{"compound": "Pt3Sc5", "space_group": "P63/mcm", "method": "DFT (r2SCAN)", "DOS at E_F [per eV per atom]": 0.91}
{"compound": "Pt12PdCo3", "space_group": "P4/mmm", "method": "DFT (r2SCAN)", "DOS at E_F [per eV per atom]": 0.87}
{"compound": "MgLiGe", "space_group": "Pmmn", "method": "DFT (r2SCAN)", "DOS at E_F [per eV per atom]": 0.14}
{"compound": "HfTiAl", "space_group": "P63/mmc", "method": "DFT (r2SCAN)", "DOS at E_F [per eV per atom]": 0.86}
{"compound": "Bi5PdBa2", "space_group": "I4mm", "method": "r2SCAN+rVV10", "DOS at E_F [per eV per atom]": 0.40}
{"compound": "LaAlSn", "space_group": "P-6m2", "method": "DFT (r2SCAN)", "DOS at E_F [per eV per atom]": 0.17}
{"compound": "BiCrS2", "space_group": "R-3m", "method": "DFT (r2SCAN)", "DOS at E_F [per eV per atom]": 0.13}
{"compound": "Sc2NiSn6", "space_group": "Cmmm", "method": "DFT (r2SCAN)", "DOS at E_F [per eV per atom]": 0.31}
{"compound": "Bi4Au2Ba3", "space_group": "C2/m", "method": "r2SCAN+rVV10", "DOS at E_F [per eV per atom]": 0.35}
{"compound": "Ga2Rh4MnMg", "space_group": "P4/mmm", "method": "DFT (r2SCAN)", "DOS at E_F [per eV per atom]": 0.41}
{"compound": "AlAu5Sr", "space_group": "I-4m2", "method": "DFT (r2SCAN)", "DOS at E_F [per eV per atom]": 0.31}
{"compound": "Mg6PdCd2", "space_group": "P-62m", "method": "DFT (r2SCAN)", "DOS at E_F [per eV per atom]": 0.34}
{"compound": "spinel Rh2CuS4", "method": "DFT (r2SCAN)", "DOS at E_F [per eV per atom]": 0.75}
{"compound": "Al2Au9Sr", "space_group": "I41/amd", "method": "DFT (r2SCAN)", "DOS at E_F [per eV per atom]": 0.33}
{"compound": "Pt3Ni2Mn3", "space_group": "Immm", "method": "DFT (r2SCAN)", "DOS at E_F [per eV per atom]": 0.35}
{"compound": "CoMn2", "space_group": "Cmcm", "method": "DFT (r2SCAN)", "DOS at E_F [per eV per atom]": 0.27}